Formula  Symmetry  Case  Method  Remark  Result
vapor-phase conversion of RhCl3 into RhH(NH2)Cl3 via NH3 oxidative addition  -  -  transition-state theory with Eckart tunneling on PW6B95-D3(BJ)//ωB97X-D3(BJ)  the same calculation in ωB97M-V missed its lab check on rates; a ground state's spin is unsure; needs a change of spin, so may be far slower; may be far slower at low pressure; the pair may be trapped as a complex  log10 of the rate constant in cm³ molecule⁻¹ s⁻¹ (100 °C, triplet path, high-pressure limit) -21.6; log10 of the rate constant in cm³ molecule⁻¹ s⁻¹ (200 °C, triplet path, high-pressure limit) -19.8; log10 of the rate constant in cm³ molecule⁻¹ s⁻¹ (300 °C, triplet path, high-pressure limit) -18.6; log10 of the rate constant in cm³ molecule⁻¹ s⁻¹ (400 °C, triplet path, high-pressure limit) -17.7
rock salt NZr  Fm-3m  Ag atom occupying a Zr lattice site  RPBE  not checked against measurements  isotropic principal value of the elastic dipole (positive if it expands the crystal) 4.6 eV
Br/MoSi2(10-11) (atomic adlayer, Si-terminated hexagonal-phase substrate)  -  periodic surface cell of 1.07 square nanometres  rev-vdW-DF2  the surface itself rearranges; may be far too high, as forms that rebuild the surface were set aside  work function (11.2 per nm²) 5.25 eV; mean Bader charge per adsorbate (11.2 per nm²) -0.53 e
α-cristobalite SiO2(101) slab with single (Q3) silanols at a coverage of 4.9 nm⁻²  -  P atom (in a molecule with no bond to the surface; bonded to 3 O and C) of intact adsorbed BuPO3H2, surface coverage 0.61 nm⁻²  r²SCAN ΔSCF on r²SCAN+rVV10 geometries  not checked against measurements  core-level P 2p3/2 binding-energy shift (relative to P bonded to 3 O and C in gaseous BuPO3H2) -0.01 eV; initial-state part of the P 2p3/2 shift (relative to P bonded to 3 O and C in gaseous BuPO3H2) 0.78 eV; final-state (screening) part of the P 2p3/2 shift (relative to P bonded to 3 O and C in gaseous BuPO3H2) -0.79 eV